tetragonal Ir1 La1 O1 Sb1 (P4/nmm); r2SCAN; states at the Fermi level: 0.31 per eV per atom
orthorhombic Sc<sub>3</sub>Rh<sub>2</sub>Si<sub>3</sub> (scandium rhodium silicide) (Cmcm); r2SCAN; states at the Fermi level: 0.45 per eV per atom
trigonal TiTa<sub>3</sub>V<sub>8</sub> intermetallic (P3m1); r2SCAN; states at the Fermi level: 1.21 per eV per atom
monoclinic Zr<sub>2</sub>Pd<sub>3</sub>Zn<sub>2</sub> intermetallic (C2/m); r2SCAN; states at the Fermi level: 0.57 per eV per atom
monoclinic Ce<sub>2</sub>YRu<sub>2</sub> intermetallic (C2/c); r2SCAN; states at the Fermi level: 1.07 per eV per atom
tetragonal Ti<sub>3</sub>PdIn<sub>4</sub> intermetallic (P4/mmm); r2SCAN; states at the Fermi level: 0.55 per eV per atom
tetragonal SrAuZn<sub>2</sub>In intermetallic (I4mm); r2SCAN; states at the Fermi level: 0.48 per eV per atom
orthorhombic PtRh<sub>2</sub>Te<sub>2</sub> (platinum rhodium telluride) (Ibam); r2SCAN; states at the Fermi level: 0.30 per eV per atom
tetragonal CaHfAu<sub>4</sub> intermetallic (P4/mmm); r2SCAN; states at the Fermi level: 0.35 per eV per atom
tetragonal Ti<sub>2</sub>MoCu intermetallic (P4/mmm); r2SCAN; states at the Fermi level: 0.91 per eV per atom
Ra2AmIrO6 (Fm-3m); r2SCAN; states at the Fermi level: 0.22 per eV per atom
tetragonal Ba<sub>2</sub>LaNb<sub>5</sub>O<sub>15</sub> (barium lanthanum niobium oxide) (P4/mbm); r2SCAN; states at the Fermi level: 0.15 per eV per atom
PbSnO3 (Fd-3m); r2SCAN; states at the Fermi level: 0.34 per eV per atom
tetragonal Mg<sub>2</sub>ZrRh<sub>3</sub> intermetallic (P4/mmm); r2SCAN; states at the Fermi level: 0.30 per eV per atom
HoVB4 (Pbam); r2SCAN; states at the Fermi level: 0.17 per eV per atom
monoclinic P1 S2 Sc6 Se3 (C2/m); r2SCAN; states at the Fermi level: 0.44 per eV per atom